Computed values

According to HSE06, the (100) surface of Cd4ZnS5 (space group Imm2) (4.0 Å film) has a calculated minimum direct band gap of 3.230 eV.

According to RPA@r²SCAN, BaP3 (space group C2/m, No. 12) has an E_form of -0.81 eV atom⁻¹.

At the mTASK level, Ga substituting for Sn (next to 3 Se and 3 Te) in Pb5Sn2Se2Te5 (space group Cm) (1 in 6) shows a calculated widest DOS gap near the Fermi level EF of 1.063 eV and a calculated ε(lowest unoccupied) − ε(highest occupied) of 0.000 eV.

According to r²SCAN, a sheet of Bi2Se2Te (remark: doubtful) has a CBM depth below vacuum of 4.48 eV.

According to HISS, the (100) surface of PdFeOTe (space group P4/nmm) (5.8 Å film) has a total magnetic moment per atom of 0.87 μ_B/atom.

According to r²SCAN, MgHg2S3 (space group Imm2, No. 44) has an E_form of -0.70 eV atom⁻¹.

At the HSE12s level, IrNiCu2 (space group P4mm, No. 99) shows a calculated bandgap energy of 0.00 eV.

At the r²SCAN+D3(BJ) level, the point defect Ga_{Si} in NbSiSe (space group P4/nmm, No. 129) (1 in 8) shows a lattice constant a of 3.427 Å, a lattice parameter c of 9.303 Å, an average distance from the dopant site to its 8 nearest neighbors of 2.554 Å and a lattice volume change on a per-atom basis of -0.032 %.